When P-3m1 MgBr2(0001) on Cmce P(010) is calculated with r²SCAN+rVV10 with HSE06 band edges, the valence offset (film less substrate) is -3.31 eV and the conduction offset (film less substrate) is 1.75 eV.

We ran r²SCAN+rVV10 with HSE06 band edges on a TeO3(0001) [R-3c]/MoSe2(0001) [P63/mmc] stack and found that its valence offset (film less substrate) is -2.93 eV and its conduction offset (film less substrate) is -1.19 eV.

When SrCaMn2O6 (#11) is calculated with HSE06, the calculated least direct gap is 2.18 eV.

We ran r²SCAN+rVV10 on NaBr(100) [Fm-3m] on a MgSiAs2(110) [I-42d] substrate, coincidence cell 3 and found that its work of separation is 0.317 J/m², its shortest distance across is 2.71 Å and its interface dipole is -0.929 eV.

When CoSn-type NiIn is calculated with r2SCAN, the shear modulus is 59 GPa and the Young's modulus is 152 GPa.

We ran HSE06+SOC on the interface of GaN with Al0.75Ga0.25N grown on Al0.3125Ga0.6875N(0001) and found that its electron barrier from the first layer into the second is 0.902 eV, its calculated first layer's gap is 3.27 eV and its calculated second layer's gap is 4.70 eV.

We ran r²SCAN+rVV10 on Pm-3m TiIr3(110) on P63mc AlN(11-20) (remark: this method failed a lab check: work of separation) and found that its work of separation is 2.53 J/m².

We ran r²SCAN+rVV10 on NaCl(100) [Fm-3m] on a Si(110) [Fd-3m] substrate, coincidence cell 3 and found that its work of separation is 0.160 J/m², its shortest distance across is 3.29 Å and its interface dipole is -0.353 eV.

When the VN(110)/Fe(110) interface is calculated with r²SCAN+rVV10, the work of separation is 4.10 J/m², the work of adhesion (at most twice the metal's surface energy) is 4.10 J/m², the contact angle is 63.7 degrees and the spacing is 1.75 Å.

We ran r²SCAN+rVV10 with HSE06 band edges on Pnma GdAlO3(001) on R3c BiAlO3(11-20) (remark: 4f levels left out) and found that its valence offset (film less substrate) is -0.360 eV and its conduction offset (film less substrate) is 2.80 eV.

When IrOs/a-HfSiO4 is calculated with r2SCAN (remark: a learned potential made the glass), the work function of the parted electrode is 5.02 eV and the unrelaxed work of separation is 1.14 J/m².

When RhSi(100) [P213] on a Zr3GeO8(101) [I-42m] substrate is calculated with r²SCAN+rVV10 (remark: this method failed a lab check: work of separation), the work of separation is 1.32 J/m².

We ran r²SCAN with HSE06 band edges on the Tb/BP(001) interface (remark: this method failed a lab check: a barrier's change between two contacts on one III–V crystal; this method failed a lab check: a barrier's change between two nitrides or other such compounds on Si or Ge; 4f levels left out) and found that its electron barrier is 1.04 eV and its hole barrier is 0.908 eV.

We ran r²SCAN+rVV10 with HSE06 band edges on Pm-3m LaPb3(100) on Fm-3m CaO(100) (remark: this method failed a lab check: a barrier's change between two metals on one substrate) and found that its electron barrier is 1.67 eV and its hole barrier is 3.64 eV.

We ran r2SCAN on Hf7CuAl (Cmmm) and found that its shear modulus is 56 GPa and its Young's modulus is 144 GPa.

When TiV11B8C4 (#65) is calculated with r2SCAN, the density is 5.57 g/cm³, the energy above competing phases is 67 meV/atom, the cohesive energy is 6.45 eV/atom and the states at Fermi level is 0.61 per eV per atom.

When the interface of NaSbO3 with PbSn0.25Ti0.75O3 grown on SrTiO3(001) is calculated with a dielectric-dependent hybrid+SOC (remark: this method failed a lab check: barrier for electrons), the electron barrier from the first layer into the second is 1.11 eV.

When P-3m1 AgScSe2(10-12) on P21/m In6S7(001) is calculated with r²SCAN+rVV10, the work of separation is 0.821 J/m², the shortest distance across is 2.71 Å and the interface dipole is 0.172 eV.

We ran r²SCAN+rVV10 with HSE06 band edges on a Cu3NbSe4(100) [P-43m]/Cu3TaSe4(100) [P-43m] stack and found that its valence offset (film less substrate) is 0.0115 eV and its conduction offset (film less substrate) is -0.235 eV.

We ran r2SCAN on Pt3Os/a-ZrO2 (remark: a learned potential made the glass) and found that its work function of the parted electrode is 5.23 eV and its unrelaxed work of separation is 1.55 J/m².

We ran r²SCAN+rVV10 on AcH2(110) [Fm-3m] on a LiF(100) [Fm-3m] substrate (remark: this method failed a lab check: work of separation) and found that its work of separation is 0.455 J/m².

When V2ReC (P63/mmc) is calculated with r2SCAN, the density is 10.75 g/cm³, the energy above competing phases is 142 meV/atom, the cohesive energy is 6.47 eV/atom and the states at Fermi level is 0.85 per eV per atom.

When La2CBr (#166) is calculated with r²SCAN+rVV10, the density is 6.22 g/cm³, the energy above competing phases is -37 meV/atom, the cohesive energy is 5.53 eV/atom and the states at Fermi level is 0.42 per eV per atom.

When the Bi(01-12)/1L-PtSe2 contact is calculated with r²SCAN+rVV10, the unrelaxed work of separation is 0.409 J/m², the spacing is 3.29 Å, the work function of the contact is 4.16 eV and the change of vacuum level on adding the sheet is 0.575 eV.